Simulation summary

| Crystal | System | Method | Remark | Minimum P-Mo distance [angstrom] | Bader charge qB of the P impurity [e] | Solute-induced expansion normal to the boundary (relative to the clean boundary) [angstrom] |
|---|---|---|---|---|---|---|
| P solute at the bcc Mo Σ7 (321)[-111] STGB | replacing Mo, 2.69 solute atoms per nm² | r2SCAN | the solute changed the boundary's structure | 2.42 | -1.12 | -0.20 |